Q: What does r²SCAN give for Ti₂TaMoGeSi (Pm, #6) ([001]–[010] shear strain: +3.6%)?
A: The DOS within ~0.4 eV of EF is 0.657 states/eV per atom, the strain energy per atom is 9.017 meV per atom and the shear stress is 4.950 GPa.